DFT results

Fe_n cluster (n = 6) adsorbed on a 1T-phase PtSe$_2$ monolayer, lowest-energy isomer identified, without surface reaction by rev-vdW-DF2 (remark: the same calculation in r2SCAN+rVV10 missed its lab check; a larger cell may hold a lower, longer shape; rests on an intact structure that is metastable against reacting with the surface) → binding energy per atom against isolated adatoms (positive if bound) 0.93 eV, energy to detach one atom as an isolated adatom 1.46 eV, energy per atom relative to the bulk metal 1.77 eV, binding energy per atom against free atoms (positive if bound) 3.26 eV, energy to split into adsorbed clusters of 3 and 3 atoms 2.35 eV
W_3/Ge(100)-p(2×2), clean, asymmetric dimers, lowest-energy configuration found, surface reaction allowed by DFT-PBEsol (remark: the same calculation in r2SCAN+rVV10 missed its lab check; may include a change of the surface itself; an atom lies within the surface; it reacts with the surface, and a lower structure may well be missing) → binding energy per atom against isolated adatoms (positive if bound) -0.15 eV
cluster of 2 ruthenium atoms on a silanized, (101)-oriented α-cristobalite SiO$_2$ substrate with 2.4 trimethylsilyloxy and 2.4 OH groups per square nanometre, lowest-energy isomer identified, without surface reaction by DFT-PBEsol (remark: the same calculation in r2SCAN+rVV10 missed its lab check; may include a change of the surface itself; an atom lies within the surface; rests on an intact structure that is metastable against reacting with the surface; the flat form isn't level) → binding energy per atom against isolated adatoms (positive if bound) 1.00 eV, energy to detach one atom as an isolated adatom 2.00 eV, energy per atom relative to the bulk metal 5.05 eV, binding energy per atom against free atoms (positive if bound) 2.72 eV
In_2 supported on CH$_3$-passivated Si(111), every top-layer Si atom capped by a single CH$_3$, lowest-energy isomer identified, without surface reaction by r2SCAN+rVV10 (remark: this method missed its lab check) → binding energy per atom against isolated adatoms (positive if bound) 0.66 eV, energy to detach one atom as an isolated adatom 1.32 eV, binding energy per atom against free atoms (positive if bound) 0.94 eV
Bi_6 on clean β-Si$_3$N$_4$(0001), lowest-energy isomer identified, without surface reaction by DFT-PBEsol (remark: the same calculation in r2SCAN+rVV10 missed its lab check; a larger cell may hold a lower, longer shape; the surface is metastable, as it has a lower form) → binding energy per atom against isolated adatoms (positive if bound) 0.82 eV, energy to detach one atom as an isolated adatom 1.52 eV, binding energy per atom against free atoms (positive if bound) 3.90 eV, energy to split into adsorbed clusters of 4 and 2 atoms 0.40 eV, energy to split into adsorbed clusters of 3 and 3 atoms 0.29 eV
supported Nb_2 cluster on bare c-TaN(100) with a distorted substrate, lowest-energy isomer identified, without surface reaction by r2SCAN+rVV10 (remark: this method missed its lab check; rests on an intact structure that is metastable against reacting with the surface; the program warned about an electronic state; the slab's magnetism may be an artefact; a soft, vacancy-free slab, unlike the real crystal) → binding energy per atom against isolated adatoms (positive if bound) 0.88 eV, energy to detach one atom as an isolated adatom 1.77 eV
Co_5 cluster on the clean m-WO$_3$(001) surface, lowest-energy isomer identified, without surface reaction by rev-vdW-DF2 (remark: the same calculation in r2SCAN+rVV10 missed its lab check; may include a change of the surface itself; an atom lies within the surface; includes the cost of raising sunken adatoms to the surface) → binding energy per atom against isolated adatoms (positive if bound) 0.12 eV, energy to detach one atom as an isolated adatom 0.31 eV
adsorbed Ta 5-mer on clean rutile-type TiO$_2$(110), lowest-energy isomer identified, without surface reaction by r2SCAN+rVV10 (remark: this method missed its lab check; rests on an intact structure that is metastable against reacting with the surface; depends on the slab's thickness) → binding energy per atom against isolated adatoms (positive if bound) 1.29 eV, energy to detach one atom as an isolated adatom 1.53 eV, energy per atom relative to the bulk metal 1.51 eV, binding energy per atom against free atoms (positive if bound) 6.79 eV, energy to split into adsorbed clusters of 3 and 2 atoms 2.47 eV
a 2-atom Bi cluster on Rh(111), lowest form found, unreacted with the surface by RPBE (remark: the same calculation in r2SCAN+rVV10 missed its lab check) → binding energy per atom against isolated adatoms (positive if bound) 0.00 eV, energy to detach one atom as an isolated adatom 0.00 eV, binding energy per atom against free atoms (positive if bound) 3.63 eV
Au_n cluster (n = 4) adsorbed on a 1T-phase SnS$_2$ monolayer, lowest-energy isomer identified, without surface reaction by DFT-PBEsol (remark: the same calculation in r2SCAN+rVV10 missed its lab check; rests on an intact structure that is metastable against reacting with the surface) → binding energy per atom against isolated adatoms (positive if bound) 0.55 eV, energy to detach one atom as an isolated adatom 0.36 eV
supported Re_2 cluster on SiC(0001) (4H polytype, one terminal H on every top Si site), lowest-energy configuration found, surface reaction allowed by DFT-PBEsol (remark: the same calculation in r2SCAN+rVV10 missed its lab check; it reacts with the surface, and a lower structure may well be missing) → binding energy per atom against isolated adatoms (positive if bound) 1.00 eV, energy per atom relative to the bulk metal 3.60 eV, binding energy per atom against free atoms (positive if bound) 5.19 eV
Mn_4 cluster on the clean wurtzite ZnO(10$\bar{1}$0) surface, lowest-energy isomer identified, without surface reaction by HSE06+D3(BJ)//r2SCAN+rVV10 (remark: the same calculation in r2SCAN+rVV10 missed its lab check; the intact adatom is only metastable; rests on an intact structure that is metastable against reacting with the surface; the program warned about an electronic state) → binding energy per atom against isolated adatoms (positive if bound) 0.20 eV
Fe4 cluster adsorbed on clean TiC(100), lowest-energy isomer identified, without surface reaction by r2SCAN+rVV10 (remark: this method missed its lab check) → binding energy per atom against isolated adatoms (positive if bound) 0.80 eV, energy to detach one atom as an isolated adatom 1.55 eV, energy per atom relative to the bulk metal 1.04 eV, binding energy per atom against free atoms (positive if bound) 3.84 eV, energy to split into adsorbed clusters of 2 and 2 atoms 1.85 eV
a 3-atom Ni cluster on Pt(111), lowest form found, unreacted with the surface by r2SCAN+rVV10 (remark: this method missed its lab check; the program warned about an electronic state) → binding energy per atom against isolated adatoms (positive if bound) 0.16 eV, energy to detach one atom as an isolated adatom 0.53 eV, energy per atom relative to the bulk metal 0.50 eV, binding energy per atom against free atoms (positive if bound) 4.34 eV
a 4-atom Mn cluster on monolayer MoTe2, lowest form found, unreacted with the surface by HSE06+D3(BJ)//r2SCAN+rVV10 (remark: the same calculation in r2SCAN+rVV10 missed its lab check; an atom lies within the surface; includes the cost of raising sunken adatoms to the surface; rests on an intact structure that is metastable against reacting with the surface) → binding energy per atom against isolated adatoms (positive if bound) -0.32 eV
5-atom Bi cluster on hydroxylated α-Al$_2$O$_3$(0001), with 15.3 bridging OH per nm², lowest-energy isomer identified, without surface reaction by r2SCAN+rVV10 (remark: this method missed its lab check) → binding energy per atom against isolated adatoms (positive if bound) 1.72 eV, energy to detach one atom as an isolated adatom 1.15 eV, binding energy per atom against free atoms (positive if bound) 2.01 eV, energy to split into adsorbed clusters of 3 and 2 atoms 1.84 eV
Sb5/Ag(111), lowest-energy isomer identified, without surface reaction by r2SCAN+rVV10 (remark: this method missed its lab check) → binding energy per atom against isolated adatoms (positive if bound) 0.44 eV, energy to detach one atom as an isolated adatom 0.42 eV, binding energy per atom against free atoms (positive if bound) 3.13 eV, energy to split into adsorbed clusters of 3 and 2 atoms 0.45 eV
2-atom Fe cluster on TiN(111) capped by 1 ML NH occupying the N sites of the following layer, lowest-energy isomer identified, without surface reaction by r2SCAN+rVV10 (remark: this method missed its lab check; rests on an intact structure that is metastable against reacting with the surface; its magnetic state differs between methods; an idealized termination) → binding energy per atom against isolated adatoms (positive if bound) 0.01 eV, energy to detach one atom as an isolated adatom 0.02 eV, energy per atom relative to the bulk metal 2.00 eV, binding energy per atom against free atoms (positive if bound) 2.88 eV
Mn2 cluster adsorbed on clean RuAl(110), lowest-energy isomer identified, without surface reaction by r2SCAN+rVV10 (remark: this method missed its lab check; the program warned about an electronic state; the slab's magnetism may be an artefact) → binding energy per atom against isolated adatoms (positive if bound) 0.12 eV, energy to detach one atom as an isolated adatom 0.23 eV, binding energy per atom against free atoms (positive if bound) 3.61 eV
2-atom Mn nucleus on a substrate-free MoS$_2$ monolayer with one S vacancy for every 16 top S sites, lowest-energy isomer identified, without surface reaction by r2SCAN+rVV10 (remark: this method missed its lab check; each separated part has a vacancy of its own; the flat form isn't level) → binding energy per atom against isolated adatoms (positive if bound) -0.84 eV, energy to detach one atom as an isolated adatom -1.67 eV
a 6-atom Mn cluster on Cu(100), lowest form found, unreacted with the surface by DFT-PBEsol (remark: the same calculation in r2SCAN+rVV10 missed its lab check; a larger cell may hold a lower, longer shape) → binding energy per atom against isolated adatoms (positive if bound) 0.51 eV, energy to detach one atom as an isolated adatom 0.80 eV, binding energy per atom against free atoms (positive if bound) 3.56 eV, energy to split into adsorbed clusters of 4 and 2 atoms 0.91 eV, energy to split into adsorbed clusters of 3 and 3 atoms 1.20 eV
cluster of 2 Mn atoms on adsorbate-free tetragonal W$_2$N(001) isostructural with β-Mo$_2$N, lowest-energy configuration found, surface reaction allowed by DFT-PBEsol (remark: the same calculation in r2SCAN+rVV10 missed its lab check; it reacts with the surface, and a lower structure may well be missing; its magnetic state differs between methods; the surface is metastable, as it has a lower form) → binding energy per atom against isolated adatoms (positive if bound) -0.04 eV, binding energy per atom against free atoms (positive if bound) 4.46 eV
5-atom Sb cluster on H-terminated Ru(0001), H in fcc sites at full monolayer coverage, lowest-energy isomer identified, without surface reaction by RPBE (remark: the same calculation in r2SCAN+rVV10 missed its lab check; includes the adatoms' reaction with the surface's H; a larger cell may hold a lower, longer shape) → binding energy per atom against isolated adatoms (positive if bound) -0.18 eV, energy to detach one atom as an isolated adatom -0.36 eV
supported Pd_2 cluster on Mo(110) with a half-monolayer (2×1) adlayer of O in 3-fold hollows, lowest-energy configuration found, surface reaction allowed by r2SCAN+rVV10 (remark: this method missed its lab check; may include a change of the surface itself; it reacts with the surface, and a lower structure may well be missing) → binding energy per atom against isolated adatoms (positive if bound) 0.21 eV, binding energy per atom against free atoms (positive if bound) 4.16 eV